Simulation summary

DFT-PBEsol predicts that the (100) surface of Fr2PtH2 [I4/mmm] (8.8 Å thick layer) has an ionization potential of 2.2 eV.